Computed values

According to mBEEF, the (110) surface of Mg8La (I4/mmm) (20.3 Å thick layer) (remark: doubtful: it includes the strain energy of another functional's geometry) has an E_surf of 0.79 J/m2.

According to AM05, Ti2Ni12AlGa (I4/mmm) (remark: doubtful: it includes the strain energy of another functional's geometry) has a formation energy from the elements of -0.47 eV atom⁻¹.

At the mBJ level, Rb2MgZnAu2Te4 (C222) shows a reciprocal of the direction-averaged inverse hole effective mass of 0.787 m0.

According to r2SCAN, lead substituting for silver (Pb_Ag) in Ba4AgIn (P4/mmm) (site fraction 1/4) has a cell parameter a of 4.250 Å, a c of 15.72 Å, an avg. dopant–NN distance (8 neighbors) of 3.578 Å and a lattice volume change on a per-atom basis of 1.910 %.

At the WC level, manganese substituting for germanium (Mn_Ge) in C11b molybdenum digermanide (doped with 25% manganese) shows an electronic DOS in a window of about ±0.4 eV centered on the Fermi energy of 0.604 states/eV per atom, a spin polarisation near the Fermi level of 42.17 %, a total magnetization of the cell of 3.023 μ_B and a maximum local spin moment of 2.981 μ_B.

According to vdW-DF3-opt2, aluminum substituting for zinc (Al_Zn) (next to 4 S) in Mg2Zn2S3Se (R3m) (site fraction 1/8) (remark: doubtful: it includes the strain energy of another functional's geometry) has an energy of substitution of 0.68 eV.

At the r2SCAN+D3(BJ) level, lutetium substituting for tellurium (Lu_Te) in hexagonal gallium monotelluride (P6_3/mmc) (doped with 25% lutetium) shows a theoretical energy separation between the highest filled and lowest empty states of 0.000 eV.

At the mBEEF level, Co4Cu5 (I4/mmm) (remark: doubtful: it includes the strain energy of another functional's geometry) shows a formation energy from the elements of 0.10 eV atom⁻¹.